Calculated properties

r2SCAN with HSE06 band edges predicts that interstitial Si in HfZrO4 in P21 (an ordered alloy, in the growth that favours it most, with chemical potentials relative to the elements of -0.02 eV for Si) (remark: a lower state may be missing; not checked against measurements) has a defect formation energy ΔHD,q (q = +3, EF = EV) of -5.74 eV, a defect formation energy ΔHD,q (q = +2, EF = EV) of -2.25 eV, a defect formation energy ΔHD,q (q = +1, EF = EV) of 1.99 eV, a defect formation energy ΔHD,q (q = 0, EF = EV) of 6.17 eV, a defect formation energy ΔHD,q (q = -1, EF = EV) of 11.14 eV and a defect formation energy ΔHD,q (q = -2, EF = EV) of 15.77 eV. r2SCAN with HSE06 band edges gives an Au interstitial defect (Au_i) in silicon-I (dopant-favourable growth limit, μ_Au − μ_Au(elemental) = -0.02 eV) (remark: a lower state may be missing; not checked against measurements) a defect formation energy ΔHD,q (q = +1, EF = EV) of 2.10 eV, a defect formation energy ΔHD,q (q = 0, EF = EV) of 3.21 eV, a defect formation energy ΔHD,q (q = -1, EF = EV) of 4.44 eV and a formation energy with the Fermi level at midgap of 2.67 eV.